| Formula | Case | Method | Remark | Result |
|---|---|---|---|---|
| methylated amorphous SiO₂ with 2.8 Si-CH₃/nm² and 1.4 OH/nm² (model of SiOCH) | reaction O-H* + RuCp2 → O-Ru(C5H5)* + CpH (RuCp2 = bis(cyclopentadienyl)ruthenium) at a full inhibitor layer of bis(dimethylamino)dimethylsilane (bound by SiMe2(NMe2)2 + H* → SiC4H12N* + C2H7N; 0.7 per nm²), 10 Pa gas pressure, 1.45 nm² cell | transition-state theory on rev-vdW-DF2//r²SCAN+rVV10 | not checked against measurements; one patch of a glass that a learned potential made; the slab may have a lower form; with estimated vibrations | Arrhenius activation energy of the surface reaction starting from the adsorbed state at 250 °C 2.33 eV; log10 of the rate constant from the adsorbed state in s⁻¹ at 250 °C -10.4; log10 of the back-reaction rate constant in s⁻¹ at 250 °C 6.9; E_a for desorption of the gaseous product (Arrhenius, 250 °C) 1.41 eV; common logarithm of k_des in s⁻¹ for the volatile product at 250 °C 5.0; log10 of the reaction probability at 250 °C -24.2 |
| bare Ru(0001) | reaction Hf(MeCp)2Me(OMe) → C14H19HfO* + H* (by C-H scission; Hf(MeCp)2Me(OMe) = methoxo(methyl)bis(methylcyclopentadienyl)hafnium) at a full inhibitor layer of (dimethylamino)trimethylsilane (bound by SiMe3(NMe2) → SiC5H14N* + ½ H2; 1.9 per nm²), 1.57 nm² cell, gas at 10 Pa | transition-state theory on rev-vdW-DF2//r²SCAN+rVV10 | not checked against measurements; an unconfirmed saddle; the inhibitors move aside, over an unknown barrier; with estimated vibrations | Arrhenius activation energy of the surface reaction starting from the adsorbed state at 250 °C 0.72 eV; log10 of the rate constant from the adsorbed state in s⁻¹ at 250 °C 3.5; log10 of the back-reaction rate constant in s⁻¹ at 250 °C 10.0; log10 of the reaction probability at 250 °C -10.8 |
| amorphous Si3N4 with 4.3 NH2 and 4.3 NH per nm² | reaction C6H4N3* + H2 → benzotriazole + H* at a full inhibitor layer of benzotriazole (bound by benzotriazole + NH2* → C6H4N3* + NH3; 3.4 per nm²), 1.16 nm² cell, gas at 10 Pa | transition-state theory on optB88-vdW//r²SCAN+rVV10 | r2SCAN+rVV10 missed its lab check on layers' densities and losses; its edge-sharing tetrahedra may be unusually reactive; one patch of a glass that a learned potential made; the slab has a lower form | Arrhenius activation energy of the surface reaction starting from the adsorbed state at 250 °C 2.45 eV; log10 of the rate constant from the adsorbed state in s⁻¹ at 250 °C -13.5; log10 of the back-reaction rate constant in s⁻¹ at 250 °C -6.6; E_a for desorption of the gaseous product (Arrhenius, 250 °C) 1.06 eV; common logarithm of k_des in s⁻¹ for the volatile product at 250 °C 7.5; log10 of the reaction probability at 250 °C -25.4 |
| clean (110) facet of W | reaction Si(OH)(OtBu)3 → C12H27O4Si* + H* (by C-H scission; Si(OH)(OtBu)3 = tris(tert-butoxy)(hydroxy)silane), 10 Pa gas pressure, 1.13 nm² cell | transition-state theory on rev-vdW-DF2//r²SCAN+rVV10 | this method missed its lab check on sticking probabilities; crowded by its periodic images; the adsorbed molecule has a nearly broken bond; with estimated vibrations | Arrhenius activation energy of the surface reaction starting from the adsorbed state at 250 °C 0.40 eV; log10 of the rate constant from the adsorbed state in s⁻¹ at 250 °C 8.9 |